Simulation summary

Calculations on C16H14CuIN2S3 in P-1 with r2SCAN+rVV10 yield a me* at 13° from [101̄] of 3.2 m_0, a me* at 19° from [11̄1] of 4.4 m_0 and a me* at 13° from [110] of 11 m_0. With r2SCAN+rVV10, we obtain for C₈H₄₀N₄O₁₆P₄ in P2₁/c, monoclinic an electron effective mass at 22° from the normal to the bc plane of 0.66 m_0, an effective electron mass in the b direction of 1.1 m_0 and a me* at 13° from [101̄] of 1.6 m_0. Calculations on Ca2VO4Br in Pbcm with r2SCAN yield an effective electron mass in the b direction of 5.4 m_0, an electron mass parallel to the c-axis of 18 m_0 and an a-axis electron effective mass of 19 m_0. Calculations on CrHgF₅ in C2/c, monoclinic with r2SCAN+U yield an electron effective mass at 3° from the normal to the bc plane of 0.51 m_0, an effective electron mass in the b direction of 0.85 m_0 and an effective electron mass at 3° to the c direction of 0.90 m_0.